DFT results

At the LDA level, Ti2WNi in Fm-3m (+1.5% uniaxial strain along [001], other dimensions held) shows a density of states within about 0.2 eV of the Fermi level of 0.494 states/eV per atom, a mean Fermi velocity of 3.135 10⁵ m/s, an energy relative to the unstrained cell of 2.965 meV/atom and a uniaxial stress, positive in tension of 4.648 GPa.
According to MS1, orthorhombic HfW2Si6 in C222 (remark: doubtful: the average over energy may be far from the value at the Fermi level itself, and can even change the other way) has a density of states within about 0.2 eV of the Fermi level of 0.232 states/eV per atom.